DFT results

Ta$_{2}$MoCo (Fm$\bar{3}$m) / PBEsol / volume 15 Å³/atom